[hybrid DFT (HSE06)] Pt₇Sn(SO₄)₈ in No. 2: net magnetic moment μ = 0.00 μ_B/atom
[DFT-LDA] BaPdZn in No. 194: net magnetic moment μ = 0.00 μ_B/atom
[r²SCAN+D4] MoTe₂ (molybdenum ditelluride) in No. 11: net magnetic moment μ = 0.00 μ_B/atom
[DFT (r2SCAN)] Ni₅RhIn₃Sn₃ in No. 25: net magnetic moment μ = 0.00 μ_B/atom
[r²SCAN+rVV10] HgZn2SeS2 in Cmc21: net magnetic moment μ = 0.00 μ_B/atom
[vdW-DF3-opt2] Ba2Zn in I4/mmm: net magnetic moment μ = 0.00 μ_B/atom
[DFT (r2SCAN)] orthorhombic zinc tantalate: net magnetic moment μ = 0.00 μ_B/atom
[DFT (r2SCAN)] Lu2AgAl3 in R-3m: net magnetic moment μ = 0.00 μ_B/atom